Simulation summary

transition-state theory on r2SCAN+rVV10 run on glassy InGaZnO4, reaction Zn-O + NH3 → Zn-NH2 + H-O of one molecule with one Zn-O bond, at a representative 1.97 Å Zn–O bond, attacked Zn coordinated by 5 O, leaving O by 1 Zn and 3 In at 92°, 115° and 139° to the bond (remark: not checked against measurements; a learned potential made the glass; other bonds change too; may be several orders of magnitude too high; the search is unsure in glasses with a metal; the attacked bond doesn't fully break; no tunnelling or back reaction) finished: base-10 logarithm of the per-bond reaction rate in s⁻¹ under equilibrium with the gas phase (p = 1 bar, T = 25 °C) = -26.0